Relaxed structures from a DFT study of an O vacancy near the interface of amorphous La2O3 on amorphous SiO2

They can include metastable forms and reference structures, such as a clean host or a free molecule. Learned potentials proposed many of the starting structures, and made any amorphous part.

A periodic cell (La36O123Si35, charge +1, net moment 1 μB), relaxed in r2SCAN:
194
Lattice="11 0 0 0 11 0 0 0 26.0342" pbc="T T T"
Si 1.392 3.92 0.025
La 4.998 10.411 0.137
O 5.714 8.026 0.325
O 1.001 8.205 0.377
La 1.419 0.88 0.466
La 8.894 2.966 0.698
O 2.795 3.377 0.717
O 7.496 10.719 0.65
O 10.052 0.423 0.802
La 10.355 6.473 0.863
O 0.203 3.331 0.957
O 3.093 10.502 1.1
La 2.862 6.956 1.366
O 8.765 4.962 2.107
O 0.919 6.064 2.541
O 9.578 8.273 2.546
La 7.307 8.881 2.459
O 5.434 10.418 2.504
O 8.58 2.05 2.741
O 1.357 0.969 2.921
La 6.517 5.304 2.866
O 4.166 5.639 2.895
La 10.1 0.014 3.269
La 2.771 3.71 3.292
O 2.771 8.222 3.367
La 3.127 10.564 3.507
La 6.446 1.324 3.551
O 4.198 2.164 4.046
O 6.476 7.353 4.044
La 9.698 3.875 4.157
La 0.27 7.537 4.184
O 7.942 10.263 4.308
O 7.019 3.951 4.533
O 0.443 9.833 4.823
O 1.039 3.586 4.853
O 10.08 1.626 4.998
La 4.052 7.078 4.96
O 3.614 4.847 5.572
O 10.064 5.737 5.579
O 6.329 1.304 5.838
La 1.211 1.459 5.835
O 3.025 10.711 5.979
O 1.866 7.304 6.055
La 7.439 8.547 6.1
La 5.357 3.42 6.185
La 8.53 0.994 6.561
La 1.464 5.072 6.754
O 5.276 8.18 6.82
La 1.359 9.377 7.049
O 10.624 0.082 7.645
O 8.764 3.098 7.573
O 1.476 2.764 7.749
La 8.83 5.582 7.726
O 7.409 10.265 7.676
La 4.891 10.563 7.695
O 8.927 7.907 7.755
O 6.303 4.941 8.023
O 5.013 2.028 8.295
O 10.936 5.246 8.59
O 2.81 9.914 8.654
O 2.926 5.403 8.827
La 4.856 6.797 9.043
La 9.355 9.767 9.186
La 10.568 2.863 9.266
La 7.021 2.973 9.267
La 3.168 2.953 9.402
O 5.202 9.129 9.781
O 8.878 1.337 10.012
O 8.62 4.502 10.123
La 1.189 6.114 10.437
O 0.152 8.565 10.511
O 1.168 3.712 10.761
O 2.619 1.235 10.93
La 2.853 9.829 10.888
O 6.161 6.574 11.088
O 3.218 7.288 11.12
O 8.519 9.804 11.422
O 4.168 3.828 11.535
O 6.532 2.441 11.567
La 6.378 8.853 11.683
La 8.054 5.356 12.122
La 8.513 1.141 12.225
Si 5.394 3.203 12.42
O 4.847 10.559 12.406
La 2.006 2.601 12.613
O 10.667 6.254 12.614
La 10.296 8.75 12.68
La 4.249 6.111 12.8
O 10.992 1.487 12.993
O 1.558 9.727 13.065
O 6.009 4.473 13.2
O 1.947 5.064 13.233
O 8.812 3.373 13.257
O 4.632 2.103 13.392
O 8.2 7.583 13.374
Si 4.753 0.493 13.696
Si 0.559 5.639 13.828
O 5.69 7.708 13.886
O 9.51 10.704 14.017
Si 10.597 0.815 14.432
O 3.347 0.233 14.469
Si 2.057 10.236 14.5
O 6.112 0.319 14.6
Si 7.138 7.733 14.602
Si 9.432 3.51 14.732
O 10.715 4.532 14.682
O 0.925 6.886 14.876
O 0.887 0.151 15.197
O 9.947 2.066 15.294
O 3.5 6.395 15.407
O 2.506 8.935 15.371
O 7.371 9.135 15.398
O 8.26 4.09 15.72
O 7.411 6.579 15.718
Si 2.2 7.4 15.729
Si 6.711 10.51 15.886
O 5.606 4.78 16.175
Si 7.209 5.131 16.381
Si 4.206 5.457 16.592
O 7.809 0.402 16.672
O 5.471 10.226 16.889
O 3.071 4.357 16.955
O 2.044 7.355 17.343
O 0.886 3.017 17.717
O 4.447 6.454 17.847
Si 8.266 1.149 18.02
O 7.516 5.142 17.99
O 9.868 1.381 18.083
O 7.501 2.566 18.195
Si 2.331 3.58 18.163
Si 3.292 7.473 18.389
Si 5.165 9.9 18.434
O 3.868 8.958 18.507
O 3.318 2.365 18.559
Si 10.695 2.605 18.741
Si 8.039 3.919 18.915
O 9.662 3.839 18.984
O 6.468 9.172 19.11
O 4.823 0.274 19.225
O 7.89 0.32 19.346
O 1.987 4.544 19.43
Si 3.729 1.335 19.728
O 2.812 6.995 19.831
Si 7.584 9.913 20.032
O 0.353 2.193 20.171
O 2.421 0.547 20.26
O 9 9.147 20.269
O 7.465 4 20.436
Si 2.527 5.582 20.539
O 4.368 2.239 20.925
Si 1.055 1.001 21.015
O 3.921 4.929 21.059
O 0.007 10.788 21.053
O 0.333 8.202 21.243
Si 10.245 9.396 21.304
O 6.848 10.205 21.442
Si 4.344 3.579 21.811
O 1.522 5.941 21.771
Si 7.372 3.795 22.027
Si 1.354 7.491 22.288
O 2.885 8.09 22.282
O 1.508 1.525 22.483
O 5.793 3.801 22.498
O 7.965 2.369 22.557
O 8.084 5.008 22.795
O 9.577 9.47 22.766
Si 6.321 10.099 22.931
O 3.331 3.394 23.075
O 4.777 9.676 23.125
Si 3.905 8.352 23.488
O 6.361 0.544 23.676
Si 2.333 2.209 23.684
O 4.956 7.177 23.84
O 0.847 7.781 23.796
O 7.209 9.045 23.778
O 9.039 7.133 23.937
Si 8.799 8.711 23.932
Si 7.541 1.645 23.955
Si 8.365 5.681 24.239
O 8.796 0.857 24.628
O 3.337 1.416 24.671
O 1.274 2.992 24.655
O 1.035 10.347 24.77
O 3.089 8.638 24.874
O 6.971 2.694 25.029
O 6.964 5.982 25.029
Si 1.387 8.827 24.984
O 9.309 4.881 25.226
La 4.744 3.473 25.339
Si 5.582 6.79 25.316
O 9.261 9.282 25.373
O 1.405 5.491 25.86
Si 8.905 10.793 25.909
O 4.613 5.672 25.972

A periodic cell (La36O123Si35, charge +2), relaxed in r2SCAN:
194
Lattice="11 0 0 0 11 0 0 0 26.0342" pbc="T T T"
Si 8.817 10.873 0.018
Si 1.376 3.94 0.065
La 5.04 10.246 0.184
O 5.649 7.915 0.312
La 1.412 0.913 0.513
O 1.094 8.244 0.454
La 8.92 3.128 0.619
O 2.803 3.406 0.725
O 7.434 10.759 0.838
O 9.969 0.53 0.926
La 10.383 6.54 0.855
O 0.212 3.345 1.027
O 3.187 10.677 1.115
La 2.92 6.828 1.316
O 8.813 5.182 2.063
O 7.842 2.676 2.497
La 7.322 8.567 2.473
O 0.982 5.894 2.552
O 9.715 8.297 2.578
O 5.406 10.094 2.562
O 4.264 5.622 2.818
O 1.396 0.858 2.948
La 6.613 4.825 3.094
La 2.941 3.769 3.325
O 2.757 8.067 3.337
La 10.198 10.702 3.281
La 6.521 1.032 3.452
La 3.039 10.324 3.512
O 5.048 2.884 3.596
La 9.897 3.943 4.062
O 6.557 7.212 4.101
La 0.433 7.39 4.197
O 8.002 10.114 4.238
O 9.946 1.597 4.729
O 0.633 9.722 4.758
O 1.179 3.474 4.853
La 4.187 7.009 4.934
O 7.557 4.306 5.066
O 3.76 4.778 5.528
O 10.353 5.644 5.549
O 6.326 1.249 5.721
La 1.124 1.382 5.837
O 3.045 10.845 5.889
O 2.003 7.262 6.074
La 7.458 8.505 6.1
La 5.602 3.453 6.222
La 8.538 1.006 6.498
La 1.57 4.999 6.784
O 5.271 8.205 6.776
La 1.44 9.317 7.054
La 8.853 5.461 7.537
O 10.613 10.979 7.458
O 8.787 3.002 7.633
O 7.45 10.27 7.64
O 1.476 2.693 7.749
O 8.925 7.814 7.712
La 4.95 10.573 7.678
O 6.37 4.929 8.049
O 5.113 2.027 8.255
O 10.96 5.197 8.535
O 2.848 9.982 8.604
O 2.975 5.349 8.81
La 4.899 6.77 9.069
La 9.369 9.72 9.147
La 7.076 2.95 9.338
La 10.595 2.871 9.318
La 3.206 2.884 9.385
O 5.224 9.11 9.759
O 8.943 1.279 10.022
O 8.681 4.445 10.159
La 1.214 6.086 10.408
O 0.218 8.586 10.445
O 1.234 3.708 10.753
O 2.633 1.204 10.913
La 2.853 9.808 10.87
O 6.177 6.562 11.097
O 3.239 7.253 11.091
O 8.546 9.747 11.379
O 4.207 3.785 11.509
O 6.549 2.366 11.594
La 6.391 8.843 11.69
La 8.09 5.352 12.133
La 8.552 1.109 12.227
Si 5.417 3.166 12.422
O 4.826 10.529 12.397
La 2.042 2.583 12.617
O 10.69 6.237 12.574
La 10.319 8.733 12.651
La 4.269 6.082 12.804
O 0.019 1.488 12.996
O 1.56 9.722 13.042
O 6.028 4.447 13.184
O 1.952 5.033 13.241
O 8.796 3.351 13.262
O 4.637 2.08 13.394
O 8.226 7.581 13.384
Si 4.743 0.465 13.689
Si 0.558 5.623 13.81
O 5.712 7.68 13.879
O 9.535 10.685 13.989
Si 10.61 0.805 14.428
O 3.33 0.234 14.453
Si 2.053 10.223 14.485
O 6.087 0.263 14.6
Si 7.155 7.714 14.61
Si 9.418 3.496 14.737
O 10.684 4.542 14.667
O 0.917 6.886 14.84
O 0.885 0.125 15.197
O 9.953 2.052 15.284
O 2.516 8.921 15.342
O 3.486 6.386 15.402
O 7.371 9.111 15.419
O 8.245 4.058 15.741
O 7.422 6.549 15.714
Si 2.186 7.393 15.707
Si 6.702 10.486 15.895
O 5.58 4.787 16.176
Si 7.189 5.11 16.387
O 7.798 0.42 16.631
Si 4.185 5.467 16.606
O 5.495 10.207 16.939
O 3.048 4.378 16.988
O 2.009 7.36 17.319
O 0.811 3.108 17.713
O 4.412 6.48 17.854
Si 8.239 1.147 17.993
O 9.832 1.417 18.048
O 7.457 5.12 18.005
O 7.441 2.542 18.219
Si 2.272 3.61 18.178
Si 3.243 7.494 18.377
O 3.809 8.983 18.501
Si 5.12 9.908 18.472
O 3.208 2.349 18.556
Si 10.636 2.64 18.729
Si 7.963 3.9 18.94
O 9.583 3.841 19.034
O 4.765 0.298 19.233
O 6.372 9.178 19.239
O 7.896 0.27 19.294
O 1.957 4.552 19.472
Si 3.669 1.355 19.733
O 2.736 7.033 19.819
O 0.312 2.196 20.139
Si 7.531 9.94 20.082
O 2.391 0.57 20.338
O 8.906 9.129 20.387
O 7.366 3.967 20.463
Si 2.485 5.628 20.549
O 4.338 2.3 20.888
Si 0.98 1.012 21.007
O 10.945 10.789 21.031
O 3.902 5.007 21.062
O 0.237 8.209 21.345
Si 10.174 9.422 21.375
O 6.851 10.386 21.49
Si 4.28 3.628 21.779
O 1.502 5.976 21.805
Si 7.298 3.848 22.06
Si 1.307 7.515 22.342
O 2.819 8.156 22.285
O 1.337 1.563 22.496
O 5.707 3.828 22.548
O 7.901 2.467 22.699
O 8.025 5.103 22.75
O 9.553 9.588 22.86
Si 6.261 10.226 22.946
O 3.21 3.428 23.005
O 4.726 9.76 23.06
Si 3.886 8.425 23.444
O 6.245 0.65 23.747
Si 2.199 2.255 23.651
O 4.972 7.27 23.758
O 7.147 9.208 23.848
O 0.848 7.791 23.876
O 8.935 7.254 23.972
Si 8.732 8.841 24.003
Si 7.436 1.72 24.064
Si 8.321 5.765 24.199
O 3.233 1.477 24.613
O 1.201 3.042 24.685
O 8.675 0.933 24.769
O 3.114 8.697 24.867
O 1.006 10.364 24.854
O 6.902 5.944 24.985
Si 1.414 8.854 25.036
O 6.846 2.738 25.172
La 4.609 3.45 25.153
O 9.305 4.973 25.157
Si 5.521 6.753 25.221
O 9.174 9.372 25.475
O 4.476 5.635 25.74
O 1.379 5.504 25.859

A periodic cell (La36O123Si35, charge +2), relaxed in r2SCAN:
194
Lattice="11 0 0 0 11 0 0 0 26.0342" pbc="T T T"
Si 1.345 3.887 0.082
La 4.794 10.385 0.055
O 5.635 8.022 0.322
O 0.96 8.162 0.414
La 1.261 0.86 0.523
La 8.698 3.11 0.562
O 7.253 10.912 0.623
O 9.759 0.604 0.947
O 0.068 3.286 0.891
O 2.691 3.351 0.884
La 10.33 6.461 0.919
O 2.956 10.467 1.133
La 2.825 6.896 1.386
O 6.303 3.133 1.509
O 8.763 4.88 2.115
La 7.156 8.861 2.406
O 5.33 10.366 2.496
O 0.838 5.928 2.64
O 9.563 8.257 2.629
La 6.468 5.17 2.81
O 4.115 5.592 2.898
O 1.209 0.784 2.976
La 10.092 10.674 3.284
La 6.256 1.363 3.413
La 2.719 3.71 3.364
O 2.689 8.152 3.419
La 3.097 10.544 3.517
O 4.093 1.957 3.739
O 6.439 7.348 4.003
La 9.764 4.042 4.195
O 7.84 10.276 4.202
La 0.33 7.463 4.288
O 7.099 3.797 4.475
O 9.75 1.678 4.571
O 0.983 3.539 4.924
La 4.078 7.067 4.962
O 0.234 9.728 5.02
O 3.672 4.773 5.56
O 10.097 5.761 5.638
O 6.145 1.297 5.722
La 1.009 1.36 5.824
La 7.47 8.553 6.031
O 2.816 10.762 5.994
O 1.92 7.291 6.155
La 5.477 3.497 6.277
La 8.383 1.093 6.365
O 5.292 8.257 6.726
La 1.549 5.009 6.829
La 1.316 9.316 7.197
O 8.742 3.108 7.538
O 7.419 10.338 7.549
O 10.549 0.327 7.579
La 4.9 10.561 7.642
O 1.522 2.696 7.718
O 8.939 7.965 7.75
La 8.87 5.636 7.844
O 6.363 4.993 7.984
O 5.126 2.055 8.293
O 10.996 5.201 8.61
O 2.862 9.91 8.648
O 2.979 5.301 8.84
La 4.881 6.802 9.083
La 9.294 9.899 9.134
La 10.6 2.76 9.175
La 7.078 2.985 9.34
La 3.201 2.84 9.406
O 5.286 9.098 9.713
O 8.878 1.367 10.037
O 8.616 4.578 10.133
O 0.233 8.775 10.414
La 1.273 5.97 10.483
O 1.188 3.616 10.726
O 2.637 1.177 10.947
La 2.812 9.794 10.904
O 6.171 6.563 11.097
O 3.256 7.249 11.076
O 8.525 9.831 11.364
O 4.187 3.789 11.52
O 6.545 2.392 11.599
La 6.396 8.869 11.672
La 8.076 5.378 12.174
La 8.533 1.133 12.274
Si 5.399 3.17 12.429
O 4.851 10.538 12.408
La 2.02 2.571 12.625
O 10.689 6.28 12.622
La 10.331 8.782 12.595
La 4.296 6.106 12.816
O 0.044 1.418 13.001
O 1.969 5.086 13.128
O 1.594 9.655 13.09
O 8.879 3.359 13.221
O 6.022 4.448 13.195
O 8.216 7.653 13.322
O 4.625 2.078 13.401
Si 4.767 0.465 13.707
Si 0.604 5.637 13.81
O 5.72 7.721 13.869
O 9.535 10.659 14.008
Si 10.634 0.755 14.442
O 3.366 0.188 14.483
Si 2.091 10.172 14.53
O 6.142 0.311 14.594
O 10.81 4.466 14.625
Si 7.174 7.765 14.578
Si 9.5 3.478 14.702
O 0.991 6.82 14.904
O 0.907 0.077 15.215
O 9.979 2.024 15.274
O 3.561 6.338 15.424
O 2.555 8.877 15.398
O 7.386 9.139 15.42
O 7.482 6.56 15.621
O 8.332 4.086 15.664
Si 2.26 7.34 15.765
Si 6.73 10.521 15.906
O 5.693 4.764 16.176
Si 7.294 5.135 16.338
Si 4.279 5.402 16.612
O 7.825 0.412 16.704
O 5.471 10.248 16.887
O 3.157 4.285 16.962
O 2.113 7.287 17.378
O 1.009 2.87 17.74
O 7.669 5.191 17.924
O 4.513 6.392 17.872
Si 8.301 1.167 18.05
O 9.913 1.334 18.142
O 7.599 2.621 18.182
Si 2.404 3.546 18.194
Si 3.363 7.411 18.425
Si 5.196 9.884 18.432
O 3.931 8.901 18.514
O 3.432 2.412 18.697
Si 10.787 2.551 18.764
O 9.809 3.842 18.907
Si 8.191 3.976 18.86
O 6.537 9.18 19.061
O 4.84 0.232 19.259
O 7.856 0.381 19.385
O 1.957 4.581 19.373
Si 3.785 1.306 19.816
O 2.911 6.944 19.882
Si 7.585 9.947 20.036
O 0.403 2.189 20.234
O 2.449 0.531 20.3
O 9.021 9.245 20.328
O 7.661 4.14 20.381
Si 2.495 5.54 20.555
Si 1.123 1.02 21.102
O 4.431 2.133 21.062
O 3.786 4.777 21.147
O 0.049 10.831 21.224
O 0.287 8.232 21.295
Si 10.237 9.456 21.396
O 6.775 10.146 21.423
O 1.474 5.957 21.759
Si 4.417 3.514 21.898
Si 7.476 3.899 21.952
O 5.903 3.911 22.343
Si 1.317 7.495 22.301
O 2.836 8.127 22.292
O 1.662 1.546 22.549
O 8.056 2.446 22.453
O 8.151 5.109 22.784
O 9.546 9.498 22.857
Si 6.272 10.15 22.918
O 4.729 9.727 23.184
O 3.586 3.276 23.285
Si 3.856 8.382 23.492
O 6.353 0.642 23.553
Si 7.538 1.736 23.821
Si 2.471 2.167 23.805
O 4.893 7.199 23.846
O 0.825 7.753 23.827
O 7.145 9.126 23.822
Si 8.728 8.805 24.033
O 8.982 7.226 24.128
Si 8.315 5.746 24.253
O 8.731 0.951 24.627
O 1.371 2.978 24.709
O 6.991 2.847 24.835
O 3.337 1.291 24.866
O 3.034 8.676 24.885
O 0.903 10.315 24.86
O 6.894 5.972 25.032
Si 1.327 8.803 25.018
O 9.251 4.917 25.243
Si 5.508 6.779 25.312
O 9.107 9.423 25.49
La 4.852 3.39 25.743
O 1.354 5.466 25.944
O 4.549 5.669 25.994
Si 8.7 10.944 25.952

A periodic cell (La36O123Si35, charge +2), relaxed in r2SCAN:
194
Lattice="11 0 0 0 11 0 0 0 26.0342" pbc="T T T"
Si 1.343 3.885 0.083
La 4.792 10.384 0.057
O 5.633 8.021 0.323
O 0.96 8.161 0.417
La 1.26 0.86 0.525
La 8.698 3.108 0.562
O 7.252 10.91 0.625
O 9.758 0.601 0.948
O 0.067 3.285 0.893
O 2.69 3.349 0.885
La 10.329 6.459 0.92
O 2.955 10.468 1.138
La 2.824 6.895 1.388
O 6.301 3.13 1.51
O 8.762 4.878 2.116
La 7.155 8.86 2.408
O 5.329 10.366 2.499
O 0.838 5.927 2.64
O 9.562 8.255 2.629
La 6.465 5.17 2.808
O 4.113 5.591 2.901
O 1.208 0.785 2.98
La 10.091 10.673 3.284
La 6.255 1.363 3.414
La 2.716 3.708 3.365
O 2.689 8.152 3.42
La 3.096 10.544 3.52
O 4.092 1.956 3.743
O 6.438 7.346 4.003
La 9.76 4.042 4.196
O 7.84 10.273 4.204
La 0.328 7.462 4.288
O 7.096 3.799 4.475
O 9.746 1.678 4.57
O 0.98 3.539 4.925
La 4.078 7.064 4.963
O 0.233 9.727 5.019
O 3.669 4.771 5.563
O 10.093 5.762 5.639
O 6.148 1.299 5.722
La 1.007 1.358 5.826
La 7.474 8.55 6.03
O 2.811 10.763 6.004
O 1.917 7.289 6.152
La 5.476 3.496 6.276
La 8.383 1.092 6.365
O 5.296 8.254 6.725
La 1.545 5.009 6.829
La 1.312 9.31 7.199
O 8.742 3.107 7.54
O 7.42 10.336 7.547
O 10.549 0.325 7.583
La 4.902 10.552 7.648
O 1.521 2.696 7.719
La 8.868 5.636 7.846
O 8.945 7.965 7.752
O 6.36 4.992 7.987
O 5.125 2.053 8.295
O 10.994 5.201 8.612
O 2.873 9.86 8.649
O 2.975 5.303 8.842
La 4.88 6.807 9.083
La 9.289 9.9 9.137
La 10.599 2.758 9.176
La 7.076 2.984 9.34
La 3.202 2.844 9.404
O 5.308 9.095 9.708
O 8.877 1.366 10.039
O 8.613 4.577 10.135
O 0.236 8.786 10.423
La 1.272 5.969 10.484
O 1.186 3.617 10.726
O 2.626 1.174 10.935
La 2.793 9.789 10.907
O 6.167 6.562 11.102
O 3.255 7.252 11.081
O 8.522 9.831 11.369
O 4.184 3.785 11.521
O 6.542 2.388 11.599
La 6.392 8.869 11.677
La 8.072 5.377 12.175
La 8.531 1.133 12.275
Si 5.396 3.167 12.429
O 4.838 10.532 12.411
La 2.018 2.569 12.621
O 10.687 6.28 12.622
La 10.326 8.782 12.602
La 4.294 6.104 12.819
O 0.043 1.418 13.006
O 1.965 5.083 13.129
O 1.587 9.656 13.097
O 8.876 3.359 13.223
O 6.018 4.444 13.196
O 8.212 7.65 13.326
O 4.619 2.075 13.4
Si 4.76 0.461 13.708
Si 0.6 5.637 13.81
O 5.716 7.717 13.874
O 9.531 10.662 14.012
Si 10.631 0.756 14.447
O 3.36 0.19 14.488
Si 2.086 10.172 14.536
O 6.136 0.307 14.594
O 10.805 4.469 14.628
Si 7.17 7.763 14.582
Si 9.496 3.479 14.705
O 0.989 6.821 14.903
O 0.902 0.077 15.223
O 9.975 2.026 15.277
O 3.557 6.337 15.426
O 2.551 8.877 15.402
O 7.383 9.138 15.421
O 7.479 6.56 15.628
O 8.327 4.086 15.666
Si 2.256 7.34 15.767
Si 6.726 10.52 15.907
O 5.689 4.764 16.178
Si 7.29 5.134 16.341
Si 4.275 5.402 16.614
O 7.822 0.412 16.702
O 5.469 10.247 16.89
O 3.153 4.285 16.965
O 2.108 7.285 17.38
O 1.004 2.872 17.742
O 7.664 5.189 17.928
O 4.509 6.393 17.874
Si 8.298 1.165 18.05
O 9.909 1.334 18.142
O 7.595 2.619 18.183
Si 2.4 3.545 18.196
Si 3.359 7.41 18.427
Si 5.192 9.883 18.435
O 3.926 8.901 18.515
O 3.428 2.408 18.695
Si 10.783 2.55 18.766
O 9.804 3.841 18.911
Si 8.186 3.973 18.863
O 6.532 9.177 19.066
O 4.837 0.231 19.261
O 7.854 0.377 19.383
O 1.957 4.577 19.378
Si 3.782 1.306 19.816
O 2.906 6.944 19.884
Si 7.582 9.945 20.038
O 0.4 2.187 20.235
O 2.446 0.53 20.301
O 9.017 9.242 20.33
O 7.654 4.135 20.383
Si 2.494 5.54 20.558
Si 1.119 1.018 21.103
O 4.426 2.135 21.061
O 3.787 4.781 21.151
O 0.047 10.829 21.223
O 0.283 8.23 21.298
Si 10.234 9.454 21.397
O 6.773 10.149 21.425
O 1.471 5.956 21.762
Si 4.413 3.514 21.9
Si 7.472 3.896 21.955
O 5.899 3.907 22.349
Si 1.314 7.493 22.303
O 2.833 8.126 22.294
O 8.053 2.442 22.454
O 1.658 1.544 22.551
O 8.149 5.106 22.785
O 9.545 9.499 22.859
Si 6.27 10.148 22.92
O 4.727 9.725 23.184
O 3.581 3.275 23.286
Si 3.854 8.381 23.494
O 6.349 0.64 23.558
Si 7.537 1.733 23.823
Si 2.468 2.164 23.806
O 4.89 7.197 23.849
O 0.823 7.752 23.83
O 7.143 9.123 23.821
Si 8.727 8.803 24.033
O 8.982 7.224 24.124
Si 8.314 5.745 24.252
O 8.73 0.948 24.628
O 1.367 2.976 24.71
O 6.991 2.845 24.836
O 3.335 1.289 24.866
O 3.032 8.676 24.887
O 0.9 10.314 24.863
O 6.894 5.973 25.033
Si 1.325 8.802 25.021
O 9.25 4.917 25.243
Si 5.507 6.778 25.314
O 9.104 9.42 25.491
La 4.85 3.388 25.743
O 1.354 5.464 25.944
O 4.551 5.667 25.997
Si 8.699 10.942 25.953

A periodic cell (La36O123Si35, charge +1, net moment 1 μB), relaxed in r2SCAN:
194
Lattice="11 0 0 0 11 0 0 0 26.0342" pbc="T T T"
O 4.79 5.599 0.148
Si 1.362 3.961 0.164
La 5.018 10.438 0.168
O 5.713 8.031 0.408
O 0.886 8.273 0.359
La 1.439 0.843 0.456
La 8.868 3.028 0.647
O 7.499 10.751 0.682
O 10.047 0.477 0.758
O 2.779 3.41 0.812
La 10.236 6.59 0.875
O 0.16 3.378 1.091
O 3.084 10.375 1.077
La 2.754 7.089 1.386
O 8.656 5.048 2.002
O 5.41 10.472 2.538
La 6.359 5.561 2.634
O 0.609 6.064 2.627
O 9.581 8.433 2.617
La 7.313 9.007 2.562
O 8.57 2.162 2.717
O 1.323 0.844 2.814
O 4.075 5.985 2.917
La 10.133 0.094 3.234
La 3.23 3.805 3.381
O 2.479 8.26 3.378
La 6.467 1.485 3.485
La 3.151 10.533 3.491
O 5.745 3.792 3.76
La 10.222 4.034 3.796
O 6.48 7.427 4.086
La 0.241 7.637 4.268
O 7.957 10.406 4.351
O 3.714 1.841 4.558
O 1.361 3.685 4.722
O 10.322 1.83 4.868
O 0.418 10.016 4.996
La 4.002 7.348 5.065
O 10.133 5.632 5.491
La 1.493 1.538 5.614
O 3.714 5.091 5.62
O 6.769 1.897 5.667
O 3.386 9.95 5.896
O 1.798 7.352 6.185
La 7.52 8.512 6.16
La 5.283 3.491 6.281
La 8.748 1.013 6.38
La 1.586 5.063 6.769
O 5.444 8.003 6.988
La 1.401 9.48 7.1
O 1.689 2.701 7.609
O 7.49 10.336 7.58
O 8.962 3.011 7.655
O 10.659 0.253 7.813
La 8.964 5.494 7.752
O 9.03 7.883 7.755
La 4.928 10.393 7.766
O 6.426 4.838 7.933
O 5.109 1.94 8.235
O 0.041 5.114 8.592
O 2.784 10.425 8.652
O 3.043 5.21 8.826
La 4.937 6.618 9.046
La 10.738 2.559 9.112
La 7.158 2.849 9.216
La 9.383 9.82 9.2
La 3.237 2.663 9.419
O 5.078 9.048 9.76
O 8.953 1.296 10.088
O 8.542 4.561 10.092
La 1.29 5.846 10.46
O 0.261 8.799 10.499
O 1.224 3.533 10.729
La 2.743 9.76 10.861
O 2.646 1.125 11.071
O 6.159 6.545 11.107
O 3.203 7.167 11.101
O 8.488 9.768 11.407
O 6.526 2.378 11.514
O 4.155 3.764 11.508
La 6.346 8.821 11.671
La 8.063 5.332 12.104
La 8.514 1.116 12.268
Si 5.396 3.147 12.375
O 4.816 10.481 12.415
O 10.646 6.233 12.575
La 10.307 8.747 12.648
La 2.015 2.541 12.665
La 4.263 6.061 12.8
O 10.984 1.453 13.025
O 1.55 9.701 13.087
O 6.008 4.417 13.16
O 1.908 5.032 13.176
O 8.787 3.34 13.271
O 4.649 2.051 13.367
O 8.194 7.599 13.371
Si 4.743 0.443 13.683
Si 0.531 5.619 13.794
O 5.683 7.689 13.875
O 9.516 10.658 14.045
O 3.341 0.216 14.479
Si 10.593 0.78 14.462
Si 2.056 10.213 14.517
O 6.105 0.273 14.589
Si 7.13 7.722 14.597
Si 9.416 3.484 14.742
O 10.693 4.518 14.665
O 0.914 6.866 14.834
O 0.89 0.126 15.226
O 9.937 2.041 15.309
O 3.473 6.355 15.394
O 2.508 8.906 15.378
O 7.332 9.101 15.445
O 8.249 4.06 15.741
O 7.403 6.543 15.688
Si 2.179 7.37 15.707
Si 6.686 10.493 15.9
O 5.58 4.762 16.157
Si 7.184 5.109 16.369
Si 4.177 5.425 16.586
O 7.784 0.396 16.681
O 3.051 4.314 16.945
O 5.44 10.262 16.912
O 2.005 7.315 17.32
O 0.822 3.035 17.705
O 4.402 6.424 17.843
Si 8.215 1.147 18.036
O 7.458 5.138 17.985
O 9.814 1.388 18.112
O 7.442 2.562 18.211
Si 2.277 3.571 18.155
Si 3.25 7.457 18.367
Si 5.111 9.904 18.444
O 3.825 8.944 18.466
O 3.229 2.338 18.582
Si 10.638 2.628 18.742
Si 7.974 3.923 18.922
O 9.598 3.854 18.989
O 6.408 9.171 19.13
O 4.734 0.255 19.264
O 7.824 0.319 19.361
O 1.943 4.564 19.401
Si 3.658 1.335 19.768
O 2.762 7.014 19.819
Si 7.526 9.911 20.05
O 0.315 2.245 20.169
O 8.951 9.158 20.287
O 2.36 0.574 20.359
O 7.393 4.017 20.442
Si 2.462 5.6 20.519
O 4.311 2.265 20.939
Si 0.973 1.06 21.052
O 3.85 4.952 21.06
O 10.917 10.855 21.055
O 0.33 8.277 21.246
Si 10.204 9.438 21.308
O 6.784 10.19 21.464
O 1.432 5.957 21.73
Si 4.268 3.607 21.821
Si 7.295 3.813 22.034
Si 1.316 7.501 22.28
O 2.881 8.012 22.321
O 1.355 1.625 22.528
O 5.716 3.827 22.513
O 7.877 2.377 22.552
O 8.013 5.023 22.802
O 9.541 9.518 22.773
Si 6.272 10.076 22.958
O 3.239 3.441 23.079
O 4.748 9.602 23.192
Si 3.87 8.278 23.555
O 6.294 0.533 23.691
Si 2.219 2.286 23.714
O 0.793 7.78 23.784
O 7.183 9.039 23.799
O 9.053 7.157 23.873
Si 8.78 8.73 23.927
Si 7.47 1.649 23.952
O 4.892 7.093 23.971
Si 8.381 5.713 24.217
O 8.734 0.866 24.613
O 3.241 1.458 24.656
O 1.024 10.362 24.708
O 1.226 3.07 24.757
O 3.017 8.579 24.909
O 6.912 2.714 25.022
Si 1.327 8.839 24.959
O 7.041 6.079 25.08
O 9.349 4.903 25.172
La 4.661 3.434 25.329
Si 5.616 6.775 25.421
O 9.232 9.298 25.375
Si 8.887 10.82 25.904
O 1.382 5.537 26
